## tetragonal La<sub>2</sub>Ni<sub>2</sub>In in P4/mbm, No. 127
r2SCAN meta-GGA results
interband contribution to ε<sub>2</sub> at 0.5 eV: 84
interband contribution to ε<sub>2</sub> at 0.75 eV: 55
interband contribution to ε<sub>2</sub> at 1 eV: 32
interband contribution to ε<sub>2</sub> at 1.25 eV: 26
interband contribution to ε<sub>2</sub> at 1.5 eV: 26
interband contribution to ε<sub>2</sub> at 2 eV: 19

## hexagonal TiAu<sub>3</sub>Al<sub>2</sub> in P6<sub>3</sub>/mmc, No. 194
r2SCAN meta-GGA results
mean atoms-in-molecules (AIM) charge on Ti: 1.43 e
mean atoms-in-molecules (AIM) charge on Au: -1.64 e
mean atoms-in-molecules (AIM) charge on Al: 1.74 e

## orthorhombic Ca<sub>11</sub>Pd<sub>4</sub>In<sub>9</sub> in Cmmm, No. 65
r2SCAN meta-GGA results
resistivity–mean free path product along the worst axis: 34.0 ×10⁻¹⁶ Ω m²

## hexagonal YRh<sub>3</sub>Si<sub>2</sub> in P6/mmm, No. 191
r2SCAN meta-GGA results
remark: metallic, and in good metals electrons carry most of the heat
B/G: 1.74
longitudinal sound velocity: 6.53 km s⁻¹
speed of sound (transverse waves): 3.73 km s⁻¹
Debye sound velocity v<sub>D</sub>: 4.14 km s⁻¹
Debye characteristic temperature: 491 K
minimum phonon thermal conductivity: 1.2 W/m-K